First-principles data

bare W(110) surface, reaction [C2H3O2]* + Mo(MeCp)(CO)2(NO) → [C2H3O2]Mo(MeCp)(CO)(NO)* + CO (Mo(MeCp)(CO)2(NO) = dicarbonyl(methylcyclopentadienyl)(nitrosyl)molybdenum) at a full inhibitor layer of acetic acid (bound by AcOH → C2H3O2* + ½ H2; 7.4 per nm²), less one molecule per cell,, surface cell area 1.48 nm², p = 10 Pa by transition-state theory on r²SCAN+rVV10 (remark: not checked against measurements; an unconfirmed saddle; with estimated vibrations) -> lg(r_net / s⁻¹) per site, competing pathways excluded, T = 150 °C -26.4, lg(r_net / s⁻¹) per site, competing pathways excluded, T = 250 °C -22.3, lg(r_net / s⁻¹) per site, competing pathways excluded, T = 350 °C -19.5
bare Cu(111), inhibitor layer of butylphosphonic acid (bound by BuPO3H2 → PC4H10O3* + ½ H2), 1.48 nm² cell by r²SCAN+rVV10 (remark: this method missed its lab check on layers' densities and losses) -> full-layer coverage, until sites run out or further molecules gain over 1.0 eV less than the first 5.4 molecules per nm²
gaseous CFClBrI, name: bromochlorofluoroiodomethane by binary-encounter-Bethe (BEB) theory on Hartree-Fock orbitals with an ωB97M-V threshold (remark: not checked against measurements) -> total EI cross section (10 eV) 0.0214 Å², total EI cross section (12 eV) 0.633 Å², total EI cross section (15 eV) 2.55 Å², total EI cross section (20 eV) 5.74 Å², total EI cross section (30 eV) 9.95 Å², total EI cross section (50 eV) 13.2 Å²
β-Si3N4 in P63/m, C on Si's site next to C on Si's site, charge -4, C1 but nearly Cs symmetry, local vibrational mode: the 2nd highest of 5 found about its light atoms by r2SCAN (remark: the structure may be metastable in r2SCAN; further local modes may be missing) -> mode kinetic energy fraction on the defect C closest to C 0.64, fraction of the mode's kinetic energy on one N atom 1.19 Å from the defect C atom 0.29, fraction of the mode's kinetic energy on an N atom 1.43 Å from the defect's C (larger fraction of 2 such atoms) 0.03, mode kinetic energy fraction on N at 1.43 Å from the defect C atom (lower value of 2 such neighbors) 0.03, angle of the motion from the c axis (for the defect's C nearest to C) 90 degrees
InGaZnO4 quenched into the amorphous state at 3 K ps⁻¹, In atom (bonded to 5 O; 3.42 Å from the defect) at an O vacancy (charge +2; the missing O was bonded to 1 In, 1 Ga and 1 Zn; nearest metals Zn at 2.2 Å, Ga at 2.5 Å, In at 2.7 Å, Ga at 3.2 Å and In at 3.4 Å) by HSE06 on r²SCAN geometries (remark: such values missed their lab check, which had only other elements; a learned potential made the glass) -> nuclear quadrupole interaction constant C_Q(¹¹⁵In) -135 MHz
anatase TiO2 in I41/amd, interstitial Zn, with the pure elements as reservoirs by rev-vdW-DF2 with HSE06 band edges (remark: a lower state may be missing; not checked against measurements) -> midgap formation energy -1.70 eV, equilibrium charge state for a mid-gap Fermi level 2 e
zincblende Si0.5Ge0.5 in F-43m, #216, Re_Si, an ordered alloy, charge -1, atom: Ge with 1 Re at 2.40 Å and 3 Si at 2.41 Å, 2.4 Å from the defect by HSE06 ΔSCF on r²SCAN geometries (remark: such values missed their lab check; one k-point can split like atoms by about 0.3 eV) -> Ge 2p XPS chemical shift relative to the defect-free host -0.82 eV
diamond cubic Si, Al_Si-Ni_i associate, charge 0, spin 1/2, about Cs symmetry, nucleus: Si with 4 Si at 2.34 to 2.36 Å, 4.51 Å from the atom with the most spin, mean of 2 alike by r²SCAN on HSE06 geometries (remark: the isotropic part lacks core polarization) -> isotropic ²⁹Si hyperfine parameter A_iso -14.6 MHz, ²⁹Si anisotropic hyperfine parameter b (with A∥ = a + 2b) -3.39 MHz